Simulation summary

Compound, Space group, System, Theory, Remark, Result
4H-SiC, P63mc, "F on C's site next to Si on C's site, 4H polytype, charge -1, on the C site with 4 Si at 1.89 Å, atom: F with 1 Si at 1.60 Å, part of the defect", PBEsol ΔSCF on r2SCAN geometries, "such values missed their lab check, which had only other elements", F 1s binding energy minus that of fluorine substituting for carbon in charge state +1 -1.86 eV
OH-terminated α-Al2O3(1-102) with 4.1 terminal OH nm⁻² and 4.1 bridging OH nm⁻², -, "band of the Si-O stretch of O bonded to Al and Si (mixed with the Al-O stretch of O bonded to Al and Si; one mode per cell) at the reacting site after the step O-H* + SiMe3(NMe2) → O-SiMe3* + HNMe2, slab model with a cell area of 1.2 nm²", r2SCAN+rVV10, such values missed their lab check in r2SCAN+rVV10; the product may have lower forms, harmonic normal-mode frequency 968 cm⁻¹
hcp-Ru Σ7 (0001) twist GB with Sn at the boundary, -, solute coverage 0.75 atoms/nm², r2SCAN, this method missed its lab check, "segregation energy at the most favorable segregation site, referenced to the lowest-energy bulk Ru site (negative means segregation is favorable) -0.76 eV"
gaseous AlMe2(GeH3), -, name: (germyl)dimethylaluminium, binary-encounter-Bethe (BEB) theory on G0W0 levels//ωB97X-D3(BJ), not checked against measurements, "k_ion (Maxwellian electrons, kBT = 2 eV) 5e-16 m³/s; k_ion (Maxwellian electrons, kBT = 3 eV) 4e-15 m³/s; k_ion (Maxwellian electrons, kBT = 5 eV) 2.5e-14 m³/s; k_ion (Maxwellian electrons, kBT = 10 eV) 1.2e-13 m³/s"
ZnO (P63mc) with H on 1.39% of the O sites (5.9×10²⁰ cm⁻³), -, "periodic array of neutral dopants, at the undoped r2SCAN lattice, no spin-orbit coupling", TASK on r2SCAN geometries, not checked against measurements, "EF − EC (rigid-band approximation, undoped host at the same electron concentration) 0.789 eV; D(EF) for rigid bands of the pure host at matched electron density 1.4e+21 per eV per cm³"
Pt diffusion in bulk fcc Ir, -, -, PBEsol, the same calculation in r2SCAN missed its lab check, migration energy of the Pt–vacancy pair on Ir sites 2.79 eV
C-type (bixbyite) In2O3(111) without adsorbates, -, "surface O atom (bonded to H and 3 In; 0.1 Å above the adsorbate-free surface's top heavy atom) beside reacted HCOOH (split into CHO2 (on In) and H (on O)), surface coverage 0.56 nm⁻²", r2SCAN ΔSCF on r2SCAN+rVV10 geometries, other products may be lower, "O 1s binding energy (referenced to the vacuum level of the adsorbate-free surface, calibrated to one measured line) 537.05 eV; O 1s relative binding energy (substrate line set to zero) 2.11 eV; O 1s initial-state shift vs. the substrate line 0.91 eV; O 1s core-level shift from the substrate line (final-state part only) 1.20 eV"
reaction Ti(N(CH3)2)3(Cp)* → Ti(CH3NCH2)(N(CH3)2)2(Cp)* + H* on Si-terminated C54-TiSi2(111) precovered with 8.8 Si per nm², -, periodic surface cell of 1.82 square nanometres, optB88-vdW//rev-vdW-DF2, "the same calculation in rev-vdW-DF2 missed its lab check on clean surfaces' barriers; the barrier may be too high, as the path starts above the reactants' lowest state; the search may have missed a lower arrangement of the layer", "activation energy from the adsorbed reactant 1.01 eV; Ea,app (from the gas-phase reactant) -0.58 eV; change in transition-state energy from the clean surface, with both energies relative to the gas -0.34 eV"
"I-adsorbed ZrN(100) (θ = 2.4 I/nm², initially adsorbate-free surface)", -, in-plane supercell area: 0.84 nm2, r2SCAN+rVV10, -, electron work function 4.48 eV; work function shift with respect to the unmodified surface 2.19 eV
amorphous In-Ga-Zn-O (In:Ga:Zn = 2:3:1), -, "O atom (bonded to 1 In, 1 Ga and 1 Zn; to 2 In, 1 Ga and 1 Zn without the defect; 2.81 Å from the defect) at an O vacancy holding two H (charge 0; as two H on metals; the missing O was bonded to 1 In and 2 Ga; nearest metals Ga at 2.0 Å, In at 2.1 Å, Ga at 2.5 Å, In at 3.0 Å and Ga at 3.4 Å)", r2SCAN, such values missed their lab check; a learned potential made the glass, ¹⁷O quadrupolar coupling constant C_Q -3.29 MHz; ηQ 0.76
the second intermediate in the aqueous cleavage of the Si-O bond of Si(OSiH3)F2-OSiH3 (a cluster model of SiO2) by F⁻, -, "2 further explicit waters, etchant at 1 mol/L, associative path; at this point: adduct", B3LYP-D4/C-PCM, -, Si–O(leaving group) distance 1.745 Å
reaction AlH3(N(CH3)3)* → AlH2(N(CH3)3)* + H* on Al/Co-terminated CoAl(110) precovered with 6.6 Cl per nm², -, periodic surface cell of 0.91 square nanometres, r2SCAN+rVV10//rev-vdW-DF2, "the same calculation in rev-vdW-DF2 missed its lab check on clean surfaces' barriers; the layer rearranges into a higher form than its reference, and a lower one may exist; the energy of spin polarization is rev-vdW-DF2's; the slab's lower magnetic state isn't used", activation energy from the adsorbed reactant 0.16 eV
Sc/P co-doped tetragonal Hf0.5Zr0.5O2 (P42/nmc) with 6.25% Sc and 6.25% P on the cation sites, -, "fully relaxed Hf14Zr14Sc2P2O64 supercell, one special quasi-random structure", r2SCAN, "not checked against measurements; the tetragonal cell is distorted, and is tetragonal only on average", smallest pseudocubic lattice constant 5.076 Å; intermediate pseudo-cubic cell parameter 5.101 Å; longest cell edge in the pseudocubic setting 5.197 Å
baddeleyite (ZrO2), -, "Ge–Ti complex (GeZr–TiZr), charge +1, spin 1/2, about C1 symmetry, nucleus: O with 3 Zr at 2.06 to 2.16 Å, 2.78 Å from the atom with the most spin", HSE06, "a lower, rearranged state exists", smallest-magnitude principal value of the ¹⁷O hyperfine tensor -0.02 MHz; oxygen-17 hyperfine interaction tensor eigenvalue with the middle absolute value 0.09 MHz; oxygen-17 hyperfine interaction tensor eigenvalue farthest from zero -14.6 MHz; core contribution to the ¹⁷O Fermi contact term 3.93 MHz
the reaction C2H6* → 2 CH3* on Sc/Si-terminated ScSi(010) (axes c < a < b), -, -, harmonic transition-state theory on rev-vdW-DF2, this method missed its lab check on barriers, log10 k_fwd (s⁻¹) at 200 °C -9.2; log10 k_fwd (s⁻¹) at 300 °C -5.5; log10 k_fwd (s⁻¹) at 400 °C -2.8; base-10 logarithm of the per-site reverse rate constant in s⁻¹ at 300 °C and unit coverages -7.6; base-10 logarithm of the reactive sticking coefficient at 300 °C -17.0
reaction Rh(MeCp)(chd)* + O* → Rh(chd)* + cyclo[C(CH3)(O)CHCHCHCH]* on Rh(211) precovered with 7.9 O per nm², -, "1.78 nm² cell, chd: 1,3-cyclohexadiene", optB88-vdW//rev-vdW-DF2, "the same calculation in rev-vdW-DF2 missed its lab check on clean surfaces' barriers; the layer rearranges into a higher form than its reference, and a lower one may exist; an adsorbate's ring lies on the surface, and has nearly left its metal; the barrier may be too high, as the path starts above the reactants' lowest state; the barrier may be too low, as DFT didn't follow the whole path; DFT didn't follow the whole path", energy barrier measured from the isolated adsorbed reactants 2.23 eV
the gas-phase dissociative electron attachment e⁻ + LaCp2Br → LaCpBr⁻ + Cp, -, -, ωB97M-V//ωB97X-D3(BJ), not checked against measurements; spin-contaminated, thermochemical threshold at 0 K 3.73 eV
Zn at the Σ9 (114)[1-10] symmetric tilt grain boundary in fcc Cu, -, "Cu-site substitution, solute areal density 0.92 nm⁻²", LAK + Landauer transport, the same calculation in r2SCAN missed its lab check on pure metals' clean boundaries; a lower structure may exist; may not be converged, solute-induced increase in specific grain boundary resistance 0 fΩ m²; AR 0.122 fΩ m²; average electron reflection coefficient 12.2 %; areal Landauer conductance 0.9926 ×10¹⁵ S/m²
unsupported monolayer graphene, -, "one impact of a neutral 25 eV F atom, incidence ⊥ surface, two top-layer C atoms 1.10 and 1.11 Å off the incident axis, slab T = 0 K, depth from the top host atom (+ below, − above)", r2SCAN molecular dynamics, "one trajectory, not a mean", distance from the projectile to the nearest atom at 0.6 fs 2.97 Å; distance from the projectile to the nearest atom at 4.4 fs 2.40 Å; distance from the projectile to the nearest atom at 8.2 fs 1.86 Å; distance from the projectile to the nearest atom at 12.9 fs 1.41 Å; distance from the projectile to the nearest atom at 14.8 fs 1.33 Å; distance from the projectile to the nearest atom at 21.4 fs 1.40 Å
tetragonal rutile SnO2, -, "N–N complex (NO–NO), charge -1, spin 1/2, about Cs symmetry, nucleus: O with 3 Sn at 2.06 to 2.07 Å, 2.95 Å from the atom with the most spin, mean of 2 alike", PBEsol on HSE06 geometries, -, ¹⁷O A_iso -1.21 MHz; A_dip(¹⁷O) (A∥ = A_iso + 2A_dip) -2.70 MHz; ¹⁷O quadrupole coupling constant 6.37 MHz; N↑ − N↓ in the atom's Voronoi cell 0.015 electrons
"Mo(110), with half a layer of O in threefold hollows (2×1)", -, "Cl atom (bonded to 3 Mo of the surface) of reacted WCl5 (split into Cl4W (on Mo and O) and Cl (on Mo)), coverage 0.89 per nm²", RPBE ΔSCF on r2SCAN+rVV10 geometries, not checked against measurements; other products may be lower, "BE(Cl 2p3/2) + Φ(adsorbate-free surface) − BE(Cl 2p3/2, Cl bonded to H in HCl gas) -3.55 eV"
amorphous In-Ga-Zn oxide (In:Ga:Zn = 1:3:6), -, "O atom (bonded to 2 Ga and 1 Zn at 1.84 to 1.99 Å), defect-free, quenched sample 8", LAK on r2SCAN geometries, such values missed their lab check; a learned potential made the glass, ¹⁷O quadrupolar coupling constant C_Q 4.94 MHz
the reaction SiCl3F* → SiCl2F* + Cl* on Co/Si-terminated CoSi2(110), -, -, r2SCAN+rVV10//rev-vdW-DF2, the same calculation in rev-vdW-DF2 missed its lab check, "activation energy from the adsorbed reactant 0.53 eV; Ea,app (from the gas-phase reactant) 0.05 eV"
insertion channel of the gas-phase SiF2 + BBr3 reaction leading to BBr2SiBrF2, -, -, ωB97X-D3(BJ), -, "r_B–Br (broken bond, product geometry) 3.40 Å; product Mayer bond order for the broken boron–bromine bond 0.04; length of the newly formed B–Si bond in the product 2.00 Å; Mayer bond order (MBO) of the newly formed B–Si bond in the product 0.91; length of the newly formed Si–Br bond in the product 2.19 Å; Mayer bond order (MBO) of the newly formed Si–Br bond in the product 1.22"